First-principles data

transition state for diffusion of O into the ferromagnetic Ni(111) surface, O loading 4.2 atoms/nm² (2 per cell), one atom—the most weakly bound—between its preferred sites ≤ 2.15 Å and 2.15–4.3 Å deep, rest of the layer on the surface | rev-vdW-DF2 | signed vertical distance of O above the clean slab's top atoms -1.77 angstrom | shortest O–Ni distance 1.72 angstrom | distance d_O–O to the nearest neighbouring O of the overlayer 3.00 angstrom | QTAIM charge of O -0.89 e | change in the slab's total magnetization -1.1 μ_B
interstitial oxygen just below the Co/Si-terminated (110) surface of CoSi₂, oxygen overlayer of 9.9 atoms/nm² (8 per cell), most loosely bound atom at its most stable interstitial site 2.15–4.3 Å deep, others left adsorbed | rev-vdW-DF2 | signed vertical distance of O above the clean slab's top atoms -2.42 angstrom | shortest O–Si distance 1.70 angstrom | shortest O–Co distance 1.91 angstrom | distance d_O–O to the nearest neighbouring O of the overlayer 3.76 angstrom | QTAIM charge of O -1.55 e
O at the transition state for diffusion into the Si-terminated tetragonal WSi₂(112) surface, O loading 4.8 atoms/nm² (4 per cell), one atom—the most weakly bound—between its preferred sites ≤ 2.15 Å and 2.15–4.3 Å deep, rest of the layer on the surface | rev-vdW-DF2 | signed vertical distance of O above the clean slab's top atoms -3.08 angstrom | shortest O–Si distance 1.82 angstrom | shortest O–W distance 1.98 angstrom | distance d_O–O to the nearest neighbouring O of the overlayer 3.43 angstrom | QTAIM charge of O -1.51 e
O adatoms on the stepped Rh(211) surface, adsorbate density 9.9 O nm⁻² (7/cell), lowest-energy position of the weakest-bound atom, remaining adsorbates on the surface | rev-vdW-DF2 | signed vertical distance of O above the clean slab's top atoms 0.26 angstrom | shortest O–Rh distance 1.96 angstrom | distance d_O–O to the nearest neighbouring O of the overlayer 2.75 angstrom | QTAIM charge of O -0.67 e
subsurface interstitial O under the Si-terminated Mo3Si(110) surface, the most weakly bound atom of an adsorbed layer of 10.3 O atoms/nm² (7 per cell), with the others left on the surface, most stable site 2.15 to 4.3 Å deep | rev-vdW-DF2 | signed vertical distance of O above the clean slab's top atoms -3.37 angstrom | shortest O–Si distance 1.71 angstrom | shortest O–Mo distance 2.05 angstrom | distance d_O–O to the nearest neighbouring O of the overlayer 4.21 angstrom | QTAIM charge of O -1.43 e
transition state for O penetration into the Pd(111) surface, most weakly bound O adatom at a coverage of 10.1 atoms/nm² (6 per cell), the rest remaining adsorbed, between its most stable surface site and its most stable subsurface site within 2.15 Å of the surface | rev-vdW-DF2 (remark: the highest saddle may be that of a move along the surface; the saddle leads to a state with another adatom moved) | signed vertical distance of O above the clean slab's top atoms 1.35 angstrom | shortest O–Pd distance 1.94 angstrom | distance d_O–O to the nearest neighbouring O of the overlayer 2.66 angstrom | QTAIM charge of O -0.62 e
atomic O on the Si/Ti-terminated C54-TiSi2(131) surface, axes a < b < c, 1.4 O atoms/nm², most stable site | rev-vdW-DF2 | signed vertical distance of O above the clean slab's top atoms 0.85 angstrom | shortest O–Si distance 1.71 angstrom | shortest O–Ti distance 2.05 angstrom | QTAIM charge of O -1.42 e
atomic O on the W(100) surface, 1.2 O atoms/nm², most stable site | rev-vdW-DF2 | signed vertical distance of O above the clean slab's top atoms 1.47 angstrom | shortest O–W distance 1.95 angstrom | QTAIM charge of O -1.02 e